{"formula": "densified a-SiO2", "case": "one Ne atom, site of lowest insertion energy in one supercell, nearest atom of the unperturbed glass 2.77 Å from its center, tightest contact Ne–O 2.79 Å, thermal motion neglected", "xc": "r2SCAN+rVV10", "remark": "the glass is a bond-switching model", "q_Bader(Ne) [e]": -0.02, "maximum displacement magnitude among the glass matrix atoms [Å]": 0.04, "strain energy stored in the glass [eV]": 0.00}
{"formula": "Si(111), with one Cl on each top Si atom, after adsorbing 6.9 Cl per nm²", "case": "reaction Cl(g) → Cl(surface), 1.15 nm² cell", "xc": "HSE06//r2SCAN+rVV10", "remark": "r2SCAN+rVV10 missed its lab check on metals; a rebuilt layer, which a real surface needn't reach", "mean ΔE_rxn from zero up to this coverage [eV]": -2.37}
{"formula": "nitrogen incorporated in place of oxygen in the amorphous InGaZnO4 network", "case": "O site originally coordinated by Zn (1.91 Å) and three In (2.16, 2.16 and 2.29 Å)", "xc": "DD-PBE0", "remark": "a learned potential made the glass; not checked against measurements, and a related check on crystals missed; a single hole may be bound too weakly; one site in one model", "E_c − ε(+1/0) [eV]": 1.77, "E_c − ε(0/-1) [eV]": 1.38, "ε(+1/0) − E_v [eV]": 1.66, "ε(0/-1) − E_v [eV]": 2.04}
{"formula": "clean molybdenum (110) surface", "case": "inhibitor layer of hexamethyldisilazane (bound by SiMe3(NHSiMe3) → SiC3H10N* + SiC3H9*), A = 1.54 nm² per cell", "xc": "r2SCAN+rVV10", "remark": "this method missed its lab check on layers' densities and losses", "stepwise reaction energy per added molecule for a coverage increase from 0 to 0.7 molecules/nm² [eV]": -2.53, "stepwise reaction energy per added molecule for a coverage increase from 0.7 to 1.3 molecules/nm² [eV]": -2.38, "stepwise reaction energy per added molecule for a coverage increase from 1.3 to 2 molecules/nm² [eV]": 0.24}
{"formula": "3-atom indium nucleus on the surface of monolayer MoS2", "case": "lowest-energy structure lying parallel to the surface", "xc": "r2SCAN+rVV10", "minimum In–In distance within the cluster [Å]": 3.08, "distance to the nearest surface S atom [Å]": 2.69, "Σq_Bader over the cluster atoms [e]": 0.94, "Hirshfeld net spin population N↑ − N↓ of the cluster [μB]": 0.7, "adhesion energy of the cluster to the support, without cluster relaxation energy (positive = attractive) [eV]": 1.94}
{"formula": "gaseous 1-C6H12", "case": "name: 1-hexene", "xc": "binary-encounter-Bethe (BEB) theory on Hartree-Fock orbitals with an ωB97M-V threshold", "remark": "not checked against measurements", "total electron-impact ionization cross section at 10 eV [Å²]": 0.0752, "total electron-impact ionization cross section at 12 eV [Å²]": 0.404, "total electron-impact ionization cross section at 15 eV [Å²]": 1.64, "total electron-impact ionization cross section at 20 eV [Å²]": 4.90, "total electron-impact ionization cross section at 30 eV [Å²]": 10.0, "total electron-impact ionization cross section at 50 eV [Å²]": 14.4}
{"formula": "hydroxylated monoclinic HfO2(-111) surface (2.3 terminal OH/nm², 2.3 bridging OH/nm²)", "case": "C atom (bonded to 3 H and C) of intact adsorbed SiMe3(OEt), adsorption density 0.76 nm⁻²", "xc": "r2SCAN on r2SCAN+rVV10 geometries", "net Bader charge of the carbon atom in the ground state [e]": 0.03, "C Bader charge (core-hole state, incl. hole charge) [e]": -1.09, "adsorbate Bader electron gain in the core-hole state (overstates charge transfer)": 0.08}
{"formula": "Σ29 (423)[11-2] symmetric tilt grain boundary in fluorite CoSi2", "xc": "LAK + Landauer transport", "remark": "the same calculation in r2SCAN missed its lab check on pure metals' clean boundaries", "resistance-area product [fΩ m²]": 1.93, "electron reflection coefficient R (mean) [%]": 61.0, "areal Landauer conductance [×10¹⁵ S/m²]": 0.3156}
{"formula": "hexagonal Y5Si3C", "sg": "P63/mcm", "case": "at the r2SCAN equilibrium geometry", "xc": "HSE06 hybrid DFT", "ρλ along the a axis at constant λ [×10⁻¹⁶ Ω m²]": 68.5, "product of bulk resistivity and electron mean free path for current along c, with constant mean free path [×10⁻¹⁶ Ω m²]": 15.5, "product of bulk resistivity and electron mean free path ρ_0λ (constant λ, conductivity averaged over directions) [×10⁻¹⁶ Ω m²]": 32.0}
{"formula": "non-crystalline In-Zn oxide of metal composition In:Zn = 5:1", "case": "In atom (neighbours O at 2.05, 2.07, 2.09 and 2.11 Å; H at 1.93 Å; nearest metal Zn at 3.11 Å; 1.93 Å from the defect) at interstitial H (charge -1; as H on metal; nearest metals In at 1.9 Å, In at 2.3 Å, Zn at 2.6 Å, Zn at 2.9 Å and In at 3.2 Å)", "xc": "r2SCAN meta-GGA", "remark": "not checked against measurements; a learned potential made the glass; usually not the lowest form at this charge; without the cell's charged background, about 0.2 eV higher per unit of positive charge; with the core hole its sign may differ", "initial-state In 1s core-level binding energy shift relative to the In average in the defect-free film [eV]": -0.71, "In 1s binding energy shift without final-state effects, relative to the same atom in the absence of the defect [eV]": -0.19}
{"formula": "SiH2(NEt2)2 adsorbed on bare monoclinic ZrO2(-111)", "case": "not dissociated, surface concentration 0.75E14 cm-2", "xc": "r2SCAN+rVV10", "shortest N-Zr bond length between adsorbate and surface [Å]": 2.50, "shortest H-Zr bond length between adsorbate and surface [Å]": 2.12, "shortest Si-O bond length between adsorbate and surface [Å]": 1.72, "largest Si-N bond length change, adsorbed minus free molecule [Å]": 0.123, "largest Si-H bond length change, adsorbed minus free molecule [Å]": 0.107, "largest C-N bond length change, adsorbed minus free molecule [Å]": 0.042}
{"formula": "H at the Rh Σ3 (112)[1-10] symmetric tilt GB (fcc)", "case": "one solute per 0.71 nm² of boundary area", "xc": "RPBE", "remark": "only its sign in r2SCAN was checked against measurements", "change in Griffith work of interfacial separation per solute atom (Rice-Wang, negative if embrittling), solute at the energetically preferred site on either fracture surface [eV]": -0.57}
{"formula": "HfO2 (Pbcn, SG 60) with aluminum at 6.25% of cation sites, charge neutrality being kept by oxygen vacancies at 1.56% of oxygen sites", "case": "zero stress, one Hf30Al2O63 special quasirandom structure (SQS)", "xc": "r2SCAN+rVV10", "remark": "not checked against measurements", "energy difference from the polar Pca2_1 phase, E − E(Pca2_1) [meV per formula unit]": 53.8}
{"formula": "CH3OH* on Ru(10-11)", "xc": "rev-vdW-DF2", "adsorption zero-point energy difference, adsorbed minus free state [eV]": 0.05, "q_ads (Bader) [e]": 0.03, "work function change upon adsorption at one adsorbate per 0.93 nm² [eV]": -0.86, "highest adsorbate normal-mode frequency (harmonic approximation) [1/cm]": 3549}
{"formula": "gaseous RuCp(SiH3)(CO)", "case": "name: carbonyl(cyclopentadienyl)(silyl)ruthenium", "xc": "ωB97X-D3(BJ)", "shortest center-to-ligand Ru-C distance [Å]": 1.861, "largest Ru–C separation between centre and ligand [Å]": 2.259, "Ru-Si internuclear distance [Å]": 2.182, "carbon–ruthenium–cyclopentadienyl angle [°]": 131, "C-Ru-Si bond angle [°]": 90, "angle subtended at Ru by the cyclopentadienyl ring centre and the Si atom [°]": 136}
{"formula": "the gas-phase dissociative electron attachment e⁻ + Ta(NEt2)2 → Ta(NEt2) + NEt2⁻", "xc": "B2GP-PLYP-D3(BJ)//ωB97X-D3(BJ)", "remark": "not checked against measurements; spin-contaminated", "thermodynamic threshold (T = 0 K) [eV]": 3.49}
{"formula": "interstitial O2 molecule in amorphous In-Ga-Zn oxide (In:Ga:Zn = 1:3:6)", "case": "void-adjacent site, q = 0 geometry: triplet O2, d(O–Zn) = 2.32 Å, no metal bond on the second O", "xc": "DD-PBE0", "remark": "a learned potential made the glass; not checked against measurements, and a related check on crystals missed; one site in one model", "E_c − ε(0/-1) [eV]": 1.65}
{"formula": "(0001) face of beta-Si3N4 carrying 6.0 NH2 sites and 6.0 NH sites per nm²", "case": "band of the N-H stretch of NH bonded to two Si (one mode per cell) at the reacting site after the step N-H* + MoCl5 → N-MoCl4* + HCl, in-plane cell area of 1.5 nm²", "xc": "r2SCAN+rVV10", "remark": "the product may have lower forms", "mean internuclear distance r of the bonds taking part in the stretch [Å]": 1.016, "longitudinal interatomic force constant (Cartesian IFC) of the bond [eV/Å²]": 40.1}
{"formula": "a shorted capacitor of tetragonal (P4mm) BaTiO3 (001) between Pt(001) electrodes", "case": "17 cation planes thick, ending in BaO, fcc Pt strained to fit the film, abrupt single-domain model, planes counted from the interface that the polarization points away from", "xc": "r2SCAN+rVV10", "remark": "not checked against measurements", "out-of-plane polar cation–anion displacement δ_z in cation plane 13 [Å]": 0.15, "out-of-plane polar cation–anion displacement δ_z in cation plane 14 [Å]": 0.16, "out-of-plane polar cation–anion displacement δ_z in cation plane 15 [Å]": 0.16, "out-of-plane polar cation–anion displacement δ_z in cation plane 16 [Å]": 0.15, "out-of-plane polar cation–anion displacement δ_z in cation plane 17 [Å]": 0.18}
{"formula": "the gas-phase dissociative electron attachment e⁻ + ZnH(NEt2) → Zn(NEt2)⁻ + H", "xc": "PBE0-D3(BJ)//ωB97X-D3(BJ)", "remark": "not checked against measurements", "thermodynamic threshold (T = 0 K) [eV]": 2.12}
{"formula": "rhodium–osmium neutral-atom pair in isolation", "case": "lowest potential curve found, separated-atom asymptote set to zero", "xc": "scalar-relativistic PBE0", "remark": "not checked against measurements", "interatomic potential energy U(r) at r = 0.9 Å [eV]": 398.6, "interatomic potential energy U(r) at r = 1 Å [eV]": 237.9}
{"formula": "an N dangling bond (backed by two Si) with added H near the interface of SiO2 on Si3N4", "case": "2.9 Å into the amorphous Si3N4 from interface 2", "xc": "HISS", "remark": "one site in one model; a lower structure may be missing; not checked against measurements", "binding energy with respect to atomic H (positive = exothermic binding), q = 0 → 0 [eV]": 4.91, "binding energy with respect to atomic H (positive = exothermic binding) at E_F = E_V of amorphous Si3N4 [eV]": 4.91, "E_b(H) at E_F = midgap of a-Si3N4 (vs. free H atom, E_b > 0 means bound) [eV]": 4.19, "binding energy of H relative to a free H atom (positive if bound), Fermi level at the CBM of amorphous Si3N4 [eV]": 1.55}
{"formula": "AlN", "case": "Ta interstitial, defect charge +5, concentration 1e20 cm⁻³, carrier-phonon scattering not included", "xc": "HSE06 (partly with r2SCAN force constants) + T-matrix and Boltzmann transport", "remark": "the same calculation in r2SCAN missed its lab check on dopants that give free carriers; the defect's scattering is probably a little low", "mean inverse phonon lifetime at 2 THz from defect-induced force-constant changes alone [ns⁻¹]": 0.90, "mean inverse phonon lifetime at 3 THz from defect-induced force-constant changes alone [ns⁻¹]": 7.7, "mean inverse phonon lifetime at 4 THz from defect-induced force-constant changes alone [ns⁻¹]": 85, "mean inverse phonon lifetime at 6 THz from defect-induced force-constant changes alone [ns⁻¹]": 160, "mean inverse phonon lifetime at 8 THz from defect-induced force-constant changes alone [ns⁻¹]": 280, "mean inverse phonon lifetime at 12 THz from defect-induced force-constant changes alone [ns⁻¹]": 410}
{"formula": "transfer of one Cl atom from adsorbed Al(CH3CH(CH3)O)Cl2 to the Al-terminated γ-TiAl(110) surface to leave adsorbed Al(CH3CH(CH3)O)Cl", "xc": "harmonic transition-state theory on rev-vdW-DF2", "remark": "this method missed its lab check on barriers", "log10(k_1/s⁻¹), forward step, T = 200 °C": 9.8, "log10(k_1/s⁻¹), forward step, T = 300 °C": 10.4, "log10(k_1/s⁻¹), forward step, T = 400 °C": 10.7, "log10 of the backward rate constant in site⁻¹ s⁻¹ at 300 °C and unit coverages": 12.4, "log10 of the reaction probability per gas-surface collision at 300 °C": 0.0}
{"formula": "α-Al2O3", "case": "vacant O site next to F replacing O, charge 0, spin 1/2, about C1 symmetry, nucleus: Al with 5 O at 1.88 to 2.01 Å, 2.71 Å from the atom with the most spin", "xc": "r2SCAN on HSE06 geometries", "²⁷Al quadrupolar coupling constant [MHz]": -6.72, "spin-up minus spin-down electron count in the atom's Voronoi cell [electrons]": 0.191}
{"formula": "gas-phase dissociative electron attachment e⁻ + SnMe(vinyl) → Sn(vinyl)⁻ + CH3", "xc": "r2SCAN-D4//ωB97X-D3(BJ)", "remark": "not checked against measurements", "thermodynamic threshold (T = 0 K) [eV]": 0.95}
{"formula": "reaction Al(CH3)2(Cp)* → Al(CH3)2* + (Cp)* on Al-terminated RuAl(100)", "xc": "r2SCAN+rVV10//rev-vdW-DF2", "remark": "this method puts whole depositions too far uphill", "reaction energy for separately adsorbed reactants and products [eV]": 0.13}
{"formula": "cleavage of the Si–N bond of the silicon nitride cluster model Si(NHSiH3)F2-NHSiH3 by H3PO4 in aqueous solution", "case": "1 M etchant, 3 more waters treated explicitly, associative channel, distinct from the lowest-lying path found", "xc": "ωB97M-V/SMD//B3LYP-D4", "remark": "this method missed its lab check; ωB97M-V's Si-N barriers are far below those from measured etch rates", "overall free-energy barrier ΔG‡ (25 °C, largest climb from the reactants or any earlier minimum) [kJ mol⁻¹]": 39.5}
{"formula": "amorphous In-Ga oxide (In:Ga = 1:1)", "case": "Ga atom (neighbours O at 1.84, 1.89, 1.95 and 1.97 Å; H at 1.64 Å; nearest metal Ga at 2.94 Å; 1.64 Å from the defect) at interstitial H (charge -1; as H on metal; nearest metals Ga at 1.6 Å, In at 1.8 Å, Ga at 3.3 Å, In at 3.3 Å and In at 3.5 Å)", "xc": "LAK ΔSCF on r2SCAN geometries", "remark": "not checked against measurements; a learned potential made the glass; usually not the lowest form at this charge; includes a lasting rearrangement of the glass; without the cell's charged background, about 0.2 eV higher per unit of positive charge", "Ga 2p BE shift vs. mean Ga BE of the defect-free film [eV]": -0.20}
{"formula": "amorphous In-Zn oxide (In:Zn = 1:1)", "case": "Zn atom (bonded to 4 O; 3.93 Å from the defect) at an O vacancy holding two H (charge +2; as one H on metal and a hydroxyl; the missing O was bonded to 4 In; nearest metals In at 1.9 Å, In at 2.2 Å, In at 2.3 Å, In at 2.3 Å and Zn at 3.5 Å)", "xc": "LAK on r2SCAN geometries", "remark": "such values missed their lab check; a learned potential made the glass", "zinc-67 quadrupolar coupling C_Q [MHz]": 21.9}
{"formula": "post-reactive complex for RhCl(PF3)2 + AlI3 → RhI(PF3)2 + AlClI2 (ligand exchange, gas phase)", "case": "singlet state", "xc": "ωB97X-D3(BJ)", "interatomic distance R(Rh-Cl) for the bond cleaved during the reaction [Å]": 3.49, "MBO(Rh–Cl) for the bond broken during the reaction": 0.06, "interatomic distance R(Al-I) for the bond cleaved during the reaction [Å]": 2.57, "MBO(Al–I) for the bond broken during the reaction": 0.72, "rhodium–iodine distance for the bond that the reaction forms [Å]": 2.67, "Mayer bond order of the Rh–I bond formed in the reaction": 0.62}
{"formula": "one Al atom on free-standing pristine monolayer 1T-TiS2", "case": "at the transition state for passing through", "xc": "r2SCAN+rVV10", "E_def(sheet) [eV]": 4.71}